[r²SCAN] tetragonal In2AsP [I-42d]: conduction band edge slope dE_c/dT at room temperature with fixed lattice parameters = -0.08 meV/K, zero-point shift ΔE_CBM excluding lattice expansion = -12 meV, CB edge energy shift ΔE_c at room temperature excluding lattice expansion = -31 meV
[r²SCAN + SOC] tetragonal AgYOTe [P4/nmm], p-type transport: thermopower at 600 K for a doping level of 1e+18 cm⁻³ = 635 μV K⁻¹, thermopower at 600 K for a doping level of 1e+19 cm⁻³ = 441 μV K⁻¹, thermopower at 600 K for a doping level of 1e+20 cm⁻³ = 268 μV K⁻¹, thermopower at 600 K for a doping level of 1e+21 cm⁻³ = 119 μV K⁻¹